[MACE-MPA-0 (machine-learned potential)] Co4Pt5Zn (P4/mmm): incompressibility = 228 GPa
[GGA-PBEsol] monoclinic Cd₃Zn₃Te₄Se₂ (Cm, No. 8): incompressibility = 48 GPa
[PET-OMAD-S (machine-learned potential)] Sc3Cu3SiGe2 (P-62m): incompressibility = 108 GPa
[r²SCAN] tetragonal RbF₂ (I4/mmm, No. 139): incompressibility = 24 GPa
[PET-OMAD-S (machine-learned potential)] HfAuIn (Cmcm): incompressibility = 91 GPa
[GGA-PBEsol] Pd7CuAu (Cm): incompressibility = 197 GPa
[MACE-MPA-0 (machine-learned potential)] monoclinic La₂ScTiO₆ (P2₁/c, No. 14): incompressibility = 152 GPa
[MACE-MPA-0 (machine-learned potential)] cubic Mn₄Ru₈SbAs₃ (Pm3̄m, No. 221): incompressibility = 222 GPa
[EAM (force field)] tetragonal Ta₃AgAu (I4mm, No. 107) (remark: doubtful: it relaxed to a cell whose proportions differ from the given one's by over 8%): incompressibility = 147 GPa
[rev-vdW-DF2] monoclinic Mg₄TeSeCl₄ (C2/m, No. 12): incompressibility = 28 GPa
[GGA-PBEsol] rhombohedral Mg₂Pb₂SnS₅ (R3m, No. 160): incompressibility = 66 GPa
[GGA-PBEsol] WO3 (P4/nmm): incompressibility = 187 GPa [experiment: WO3 (P21/c): bulk modulus = 27 GPa]